Relaxed structures from a DFT study of the reaction OH* → H* + O* on Rh(211) precovered with 7.5 C per nm²

They can include metastable forms and reference structures, such as a clean host or a free molecule. Learned potentials proposed many of the starting structures, and made any amorphous part.

A slab (C8Rh72), relaxed in rev-vdW-DF2 with the first 36 atoms held:
80
Lattice="10.4379 0 0 -2.0876 10.227 0 0 0 25" pbc="T T F"
Rh 9.394 0.852 6
Rh 7.307 2.557 6
Rh 5.219 4.261 6
Rh 3.131 5.966 6
Rh 1.044 7.67 6
Rh -1.044 9.375 6
Rh 3.479 0 6.778
Rh 1.392 1.704 6.778
Rh -0.696 3.409 6.778
Rh 7.654 5.114 6.778
Rh 5.567 6.818 6.778
Rh 3.479 8.523 6.778
Rh 5.915 0.852 7.556
Rh 3.827 2.557 7.556
Rh 1.74 4.261 7.556
Rh -0.348 5.966 7.556
Rh 8.002 7.67 7.556
Rh 5.915 9.375 7.556
Rh 0 0 8.334
Rh 8.35 1.704 8.334
Rh 6.263 3.409 8.334
Rh 4.175 5.114 8.334
Rh 2.088 6.818 8.334
Rh 0 8.523 8.334
Rh 2.436 0.852 9.112
Rh 0.348 2.557 9.112
Rh 8.698 4.261 9.112
Rh 6.611 5.966 9.112
Rh 4.523 7.67 9.112
Rh 2.436 9.375 9.112
Rh 6.959 0 9.89
Rh 4.871 1.704 9.89
Rh 2.783 3.409 9.89
Rh 0.696 5.114 9.89
Rh -1.392 6.818 9.89
Rh 6.959 8.523 9.89
Rh 9.368 0.853 10.614
Rh 7.295 2.555 10.618
Rh 5.209 4.258 10.638
Rh 3.123 5.96 10.633
Rh 1.041 7.659 10.618
Rh -1.031 9.351 10.612
Rh 1.396 1.696 11.42
Rh 9.723 3.397 11.44
Rh 7.62 5.097 11.441
Rh 5.552 6.777 11.407
Rh 3.454 8.491 11.426
Rh 1.389 10.206 11.449
Rh 5.907 0.792 12.179
Rh 3.782 2.505 12.22
Rh 1.692 4.214 12.195
Rh -0.422 5.948 12.19
Rh 7.975 7.69 12.23
Rh 5.929 9.346 12.207
Rh 8.328 10.211 12.845
Rh 8.403 1.724 13.007
Rh -0.021 8.581 12.995
Rh 6.277 3.42 13.078
Rh 4.225 5.205 13.12
Rh 2.09 6.898 13.101
Rh 8.688 4.228 13.835
Rh 4.549 7.763 13.764
C 6.569 8.226 13.833
C 6.703 1.537 13.912
Rh 0.262 2.533 13.91
C 4.483 3.371 13.917
C 2.342 5.081 13.887
Rh 6.64 6.17 13.947
C 0.186 6.899 13.911
Rh 2.481 9.373 13.882
Rh 2.289 0.782 14.084
C 0.367 0.725 14.628
Rh 0.587 5.144 14.73
Rh 5.144 10.104 14.68
Rh 2.742 3.41 14.79
Rh 4.984 1.713 14.886
Rh -1.453 7.12 14.933
C 8.066 5.482 15.047
C 3.766 0.263 15.146
Rh 7.618 9.348 15.136
